Calculated properties

CrO2·H2O [#1] by HSE -> calculated band gap 2.34 eV
Ta3ReS6 [#193] by r²SCAN -> mass density 8.89 g/cc, E_hull (compound itself excluded from the hull) 57 meV/atom, cohesive energy 5.97 eV per atom, density of states at the Fermi level 0.23 per eV per atom
Al3CrO6 [#2] by r2SCAN+U -> mass density 4.31 g/cc, E_hull (compound itself excluded from the hull) 12 meV/atom
VCuAl [P63/mmc] by r²SCAN -> net spin moment 0.00 μB per atom
Ca2GeSiN4 [#82] by r²SCAN -> heat of formation -1.11 eV per atom
Y4ScNi2BiF [#140] by r²SCAN -> atomic volume 22.3 Å3/atom
Co3IrS8 [R-3] by r²SCAN -> atomic volume 14.6 Å3/atom
K2NiPdF6 [#12] by r2SCAN+U -> atomic volume 14.3 Å3/atom
Re2RuAl2 [#139] by r²SCAN -> heat of formation -0.48 eV per atom
CaPtO3 [Cmcm] by HSE -> calculated smallest direct band-gap energy Eg,dir 3.23 eV
TlCrSe2 [#160] by r²SCAN -> modulus of rigidity 27 GPa, modulus of elasticity in tension 69 GPa
SnP2S6 [#146] by optB86b-vdW -> mass density 3.05 g/cc, E_hull (compound itself excluded from the hull) -17 meV/atom
Cd3In2S6 [#156] by r2SCAN+rVV10 -> mass density 4.70 g/cc, E_hull (compound itself excluded from the hull) 87 meV/atom, cohesive energy 3.24 eV per atom
francisite (BiCu3O2(SeO3)2Cl) by r2SCAN+rVV10 (remark: the magnetic order is undecided) -> largest site-resolved magnetic moment 0.68 Bohr magnetons, net magnetization 0.16 T, energy gain of the FM state over the most stable alternative spin configuration 0.0 meV per magnetic atom
SrZn2As2 [#194] by r²SCAN -> atomic volume 26.3 Å3/atom
α-quartz germanium oxide [#152] by r2SCAN+U -> calculated band gap 4.22 eV; vs observed: band gap = 6.6 eV (hexagonal, quartz type)
RbCaBi [P4/nmm] by r2SCAN+rVV10 -> mass density 4.40 g/cc, E_hull (compound itself excluded from the hull) -84 meV/atom, cohesive energy 2.75 eV per atom
Mn3Cu6Ge4 [#191] by r²SCAN -> atomic volume 14.3 Å3/atom
AgAuF8 [C2] by GGA-PBE -> atomic volume 16.4 Å3/atom
GdNi4P2 [P42/mnm] by r2SCAN+rVV10 -> mass density 8.45 g/cc, cohesive energy 5.28 eV per atom, density of states at the Fermi level 0.72 per eV per atom
ThCr2Si2-type SrCo2Si2 [I4/mmm] by GGA-PBEsol -> heat of formation -0.58 eV per atom
K3CoO3I [#176] by r2SCAN+U+rVV10 -> atomic volume 22.7 Å3/atom
GaAlGe2Te2 [#11] by r²SCAN -> mass density 4.77 g/cc, E_hull (compound itself excluded from the hull) -1 meV/atom, cohesive energy 3.45 eV per atom
Mn2HgPo4 [#227] by r²SCAN -> largest site-resolved magnetic moment 4.23 Bohr magnetons, net magnetization 0.41 T, absolute DOS spin polarization at EF 95 %, energy gain of the FM state over the most stable alternative spin configuration 67 meV per magnetic atom
RbMnBiTe [I4/mmm] by r²SCAN -> heat of formation -0.54 eV per atom
Cs5Ni2Cl9 [#12] by r2SCAN+U -> mass density 3.46 g/cc, E_hull (compound itself excluded from the hull) 44 meV/atom
LiLaPtAs2 [#129] by r²SCAN -> mass density 7.98 g/cc, cohesive energy 4.47 eV per atom, density of states at the Fermi level 0.26 per eV per atom
BaZnSb2 [#139] by optB86b-vdW -> atomic volume 29.6 Å3/atom
KTlCl4 [#88] by r2SCAN+rVV10 -> mass density 3.62 g/cc, E_hull (compound itself excluded from the hull) -4 meV/atom, cohesive energy 2.84 eV per atom
Hg2OBr [#15] by r2SCAN+D4 -> calculated smallest direct band-gap energy Eg,dir 1.22 eV
Mg2MnZn [#216] by r²SCAN -> largest site-resolved magnetic moment 4.07 Bohr magnetons, net magnetization 0.67 T, absolute DOS spin polarization at EF 34 %, energy gain of the FM state over the most stable alternative spin configuration 139.2 meV per magnetic atom
TmAu2 [#139] by GGA-PBE -> bulk modulus B 106 GPa